First-principles data

We ran r2SCAN+rVV10 on cubic Cs₂AgRhBr₆ in Fm3̄m and found that its electrons per atom (filled shells, Cs 5p) is 6.0, its band centre from the valence band top (filled shells, Cs 5p) is -6.79 eV, its electrons per atom (filled shells, Ag 4d) is 9.8, its band centre from the valence band top (filled shells, Ag 4d) is -2.91 eV, its electrons per atom (filled shells, Rh 4d) is 7.8 and its band centre from the valence band top (filled shells, Rh 4d) is -1.67 eV. We ran r²SCAN on hexagonal Y₃IrGa₃Si₂ in P6̄2m and found that its electrons per atom (filled shells, Y 4d) is 2.2, its band centre from the Fermi level (filled shells, Y 4d) is -2.97 eV, its electrons per atom (filled shells, Ir 5d) is 8.0, its band centre from the Fermi level (filled shells, Ir 5d) is -3.10 eV, its electrons per atom (filled shells, Ga 4s) is 1.1 and its band centre from the Fermi level (filled shells, Ga 4s) is -7.33 eV. We ran r2SCAN+U on trigonal Fr₂TiF₆ in P3̄m1 and found that its electrons per atom (filled shells, Ti 3d) is 1.7, its band centre from the valence band top (filled shells, Ti 3d) is -2.22 eV, its electrons per atom (filled shells, F 2p) is 5.6 and its band centre from the valence band top (filled shells, F 2p) is -1.07 eV. We ran r²SCAN on tetragonal Hf₂TiPtN in P4/mmm and found that its electrons per atom (filled shells, Hf 5d) is 2.8, its band centre from the Fermi level (filled shells, Hf 5d) is -2.90 eV, its electrons per atom (filled shells, Ti 3d) is 2.7, its band centre from the Fermi level (filled shells, Ti 3d) is -2.15 eV, its electrons per atom (filled shells, Pt 5d) is 8.8 and its band centre from the Fermi level (filled shells, Pt 5d) is -3.71 eV. When La2C2Te in C2/c is calculated with r²SCAN, the electrons per atom (filled shells, Te 5s) is 1.6, the band centre from the Fermi level (filled shells, Te 5s) is -11.36 eV, the electrons per atom (filled shells, Te 5p) is 4.5 and the band centre from the Fermi level (filled shells, Te 5p) is -2.96 eV. When Ta3V3Pt2 in R32 is calculated with r²SCAN, the electrons per atom (filled shells, Ta 5d) is 4.1, the band centre from the Fermi level (filled shells, Ta 5d) is -2.65 eV, the electrons per atom (filled shells, V 3d) is 3.9, the band centre from the Fermi level (filled shells, V 3d) is -1.71 eV, the electrons per atom (filled shells, Pt 5d) is 8.7 and the band centre from the Fermi level (filled shells, Pt 5d) is -4.75 eV. When C7H15NO10Zn in P-1 is calculated with r2SCAN+rVV10, the electrons per atom (filled shells, N 2p) is 3.6, the band centre from the valence band top (filled shells, N 2p) is -4.06 eV, the electrons per atom (filled shells, H 1s) is 0.4, the band centre from the valence band top (filled shells, H 1s) is -6.41 eV, the electrons per atom (filled shells, Zn 3d) is 10 and the band centre from the valence band top (filled shells, Zn 3d) is -3.46 eV. When tetragonal Ca₂CoPt₄Ge₃ in P4̄m2 is calculated with r²SCAN, the electrons per atom (filled shells, Co 3d) is 7.7, the band centre from the Fermi level (filled shells, Co 3d) is -2.77 eV, the electrons per atom (filled shells, Pt 5d) is 9.1, the band centre from the Fermi level (filled shells, Pt 5d) is -4.00 eV, the electrons per atom (filled shells, Ge 4s) is 1.5 and the band centre from the Fermi level (filled shells, Ge 4s) is -9.38 eV. When ThH2Se in Pmmn is calculated with r²SCAN, the electrons per atom (filled shells, Th 6d) is 2.3, the electrons per atom (filled shells, Th 5f) is 0.6, the band centre from the valence band top (filled shells, Th 5f) is -1.90 eV, the electrons per atom (filled shells, H 1s) is 1.0, the band centre from the valence band top (filled shells, H 1s) is -3.51 eV and the electrons per atom (filled shells, Se 4p) is 4.5. When K3PuCl6 in R-3 is calculated with r2SCAN+U, the electrons per atom (filled shells, K 3p) is 6.0, the band centre from the valence band top (filled shells, K 3p) is -12.88 eV, the electrons per atom (filled shells, Pu 6d) is 1.8, the electrons per atom (filled shells, Pu 5f) is 5.2, the band centre from the valence band top (filled shells, Pu 5f) is -0.60 eV and the electrons per atom (filled shells, Cl 3p) is 5.6. We ran r2SCAN+rVV10 on monoclinic RbLiInI₃ in P2₁/m and found that its electrons per atom (filled shells, Rb 4p) is 6.0, its band centre from the valence band top (filled shells, Rb 4p) is -10.68 eV, its electrons per atom (filled shells, In 5s) is 1.9, its band centre from the valence band top (filled shells, In 5s) is -2.56 eV, its electrons per atom (filled shells, In 5p) is 1.0 and its electrons per atom (filled shells, I 5p) is 5.5. When Tl3Sc3HfTe8 in R-3m is calculated with r2SCAN+rVV10, the electrons per atom (filled shells, Tl 6s) is 1.9, the band centre from the valence band top (filled shells, Tl 6s) is -5.59 eV, the electrons per atom (filled shells, Tl 6p) is 1.1, the electrons per atom (filled shells, Sc 3d) is 1.7, the band centre from the valence band top (filled shells, Sc 3d) is -2.79 eV and the electrons per atom (filled shells, Hf 5d) is 2.7. We ran r²SCAN on orthorhombic Eu₂PdZn in Pmc2₁ and found that its electrons per atom (filled shells, Zn 3d) is 9.9 and its band centre from the Fermi level (filled shells, Zn 3d) is -7.43 eV. When tetragonal FeNi₁₂In₃ in P4/mmm is calculated with r²SCAN, the electrons per atom (filled shells, In 5p) is 2.5 and the band centre from the Fermi level (filled shells, In 5p) is -4.09 eV. When IrInGa2 in Cmcm is calculated with r²SCAN, the electrons per atom (filled shells, Ga 4s) is 1.1, the band centre from the Fermi level (filled shells, Ga 4s) is -6.56 eV, the electrons per atom (filled shells, Ga 4p) is 2.1 and the band centre from the Fermi level (filled shells, Ga 4p) is -4.01 eV. We ran r²SCAN on rhombohedral Y₃Ir₈In in R3m and found that its electrons per atom (filled shells, Y 4d) is 2.2, its band centre from the Fermi level (filled shells, Y 4d) is -2.96 eV, its electrons per atom (filled shells, Ir 5d) is 7.9, its band centre from the Fermi level (filled shells, Ir 5d) is -3.00 eV, its electrons per atom (filled shells, In 5s) is 1.2 and its band centre from the Fermi level (filled shells, In 5s) is -6.45 eV. When Fe4Rh2Pd2Pt in C2/m is calculated with r²SCAN, the electrons per atom (filled shells, Fe 3d) is 6.5, the band centre from the Fermi level (filled shells, Fe 3d) is -3.41 eV, the electrons per atom (filled shells, Rh 4d) is 8.4, the band centre from the Fermi level (filled shells, Rh 4d) is -2.65 eV, the electrons per atom (filled shells, Pd 4d) is 9.3 and the band centre from the Fermi level (filled shells, Pd 4d) is -3.39 eV. When tetragonal Pt₁₂In₃Ge in P4/mmm is calculated with r²SCAN, the electrons per atom (filled shells, Ge 4s) is 1.6, the band centre from the Fermi level (filled shells, Ge 4s) is -8.72 eV, the electrons per atom (filled shells, Ge 4p) is 2.5 and the band centre from the Fermi level (filled shells, Ge 4p) is -5.35 eV. When monoclinic CaP₂O₆ in P2₁/c is calculated with r²SCAN, the electrons per atom (filled shells, P 3p) is 1.1, the band centre from the valence band top (filled shells, P 3p) is -5.55 eV, the electrons per atom (filled shells, O 2p) is 5.1 and the band centre from the valence band top (filled shells, O 2p) is -2.66 eV. When monoclinic CoB₂S₄O₁₆ in P2₁/c is calculated with r2SCAN+U, the electrons per atom (filled shells, Co 3d) is 7.1, the band centre from the valence band top (filled shells, Co 3d) is -2.14 eV, the electrons per atom (filled shells, B 2p) is 1.1, the band centre from the valence band top (filled shells, B 2p) is -8.14 eV, the electrons per atom (filled shells, S 3p) is 1.3 and the band centre from the valence band top (filled shells, S 3p) is -6.99 eV. When tetragonal SnSb₄O₁₂ in I4/mmm is calculated with r²SCAN, the electrons per atom (filled shells, Sb 5p) is 1.1, the band centre from the valence band top (filled shells, Sb 5p) is -4.97 eV, the electrons per atom (filled shells, O 2p) is 5.0 and the band centre from the valence band top (filled shells, O 2p) is -2.48 eV. We ran r²SCAN on tetragonal CmMnPO in P4/nmm and found that its electrons per atom (filled shells, P 3p) is 4.2, its band centre from the valence band top (filled shells, P 3p) is -3.07 eV, its electrons per atom (filled shells, O 2p) is 4.7 and its band centre from the valence band top (filled shells, O 2p) is -4.25 eV. We ran r²SCAN on TmNiGa in Pnma and found that its electrons per atom (filled shells, Ga 4p) is 2.5 and its band centre from the Fermi level (filled shells, Ga 4p) is -2.56 eV. When tetragonal Hf₃TiPd₁₂ in P4/mmm is calculated with r²SCAN, the electrons per atom (filled shells, Hf 5d) is 2.7, the band centre from the Fermi level (filled shells, Hf 5d) is -4.08 eV, the electrons per atom (filled shells, Ti 3d) is 2.6, the band centre from the Fermi level (filled shells, Ti 3d) is -2.96 eV, the electrons per atom (filled shells, Pd 4d) is 9.3 and the band centre from the Fermi level (filled shells, Pd 4d) is -4.02 eV.